Formula & Symmetry & Case & Method & Remark & Result & experiment \\
\hline
alpha-cristobalite AlPO$_4$ & - & - & WC & - & theoretical E$_{gap}$ 5.79 eV & AlPO4 (phase not stated): optical gap 8.1 eV \\
NdIrSb & I41md & - & MS-B86bl & doubtful: it includes the strain energy of another functional's geometry & formation energy per atom -0.77 eV per atom & - \\
Cu1 Mg2 Zr1 & No. 139 & - & PET-OMat-S (machine-learned potential) & - & Voigt–Reuss–Hill shear modulus 35.53 GPa; polycrystalline Young's modulus (Hill) 90.49 GPa; single-crystal elastic constant C11 109.3 GPa; single-crystal elastic constant C12 43.02 GPa; single-crystal elastic constant C13 52.86 GPa; single-crystal elastic constant C33 84.60 GPa & - \\
Ba1 P1 & No. 187 & - & PBEsol & - & formation energy per atom -0.99 eV per atom & - \\
HfTiMo2O10 & P-1 & +2.4% uniaxial strain along [001] & r2SCAN & - & unit-cell edge length a 5.587 angstrom; cell parameter along the b axis 5.757 angstrom; lattice parameter c 7.711 angstrom; mass per unit volume 4.432 g/cc; average distance from each atom to its closest neighbor 1.805 angstrom; shortest bond length from Hf to its first coordination sphere 2.044 angstrom & - \\
Ca1 H2 & No. 225 & (001)-plane biaxial strain: -0.5% & LAK & - & theoretical direct band gap 3.700 eV & - \\
Co1 Si2 Y1 & No. 63 & at the lattice parameters of LaCoSi$_2$ & PBEsol & - & theoretical E$_{gap}$ 0.00 eV & - \\
Ge2 La2 N2 Pd1 Pt1 & No. 115 & - & PBEsol & - & volume 17.2 Å^3/atom & - \\